Computed values

r²SCAN predicts that an O atom (bonded to 1 Ga and 3 Zn at 1.89 to 2.13 Å) in amorphous multicomponent oxide with In, Ga and Zn cations in a mole ratio of 1:3:2 (undefected host, quenched structure no. 6) (remark: such values missed their lab check; a learned potential made the glass; the sign means little, as η is near 1) has a nuclear quadrupole coupling constant C_Q of ¹⁷O of -2.70 MHz and an EFG asymmetry parameter η of 0.92.